First-principles data

crystal & space group & case & method & computed band gap Eg [eV] \\
\hline
Hg6S2Se3Te & P3m1 & +1% biaxial strain in the (0001) plane & vdW-DF2 & 0.00 \\